With r2SCAN+rVV10, we obtain for Ge21Sb10Se60Te9 glass (remark: a learned potential made the glass) an electronic dielectric constant εel of 7.70 and a total static dielectric constant of 12.2.

Calculations on Si0.68Al0.32O1.84 glass with r2SCAN+rVV10 (remark: a learned potential made the glass) yield an electronic dielectric constant εel of 2.23 and a total static dielectric constant of 4.48.

Calculations on SiBOxNy glass (Si:B = 91:9, O:N = 15:85) with r2SCAN with HSE06's shift (remark: a learned potential made the glass) yield a computed band gap energy by the Tauc method of 4.443 eV and a refractive index (633 nm) of 1.955.

Calculations on Zr0.67Ti0.21Hf0.12O2 glass with r2SCAN+rVV10 (remark: a learned potential made the glass) yield a k_min(300 K) in the Cahill-Pohl model of 1.1 W m-1 K-1, a glass-limit thermal conductivity from Cahill's formula for T ≫ ΘD of 1.3 W m-1 K-1, a longitudinal wave velocity of 5.94 km/s and a transverse elastic wave velocity of 3.05 km/s.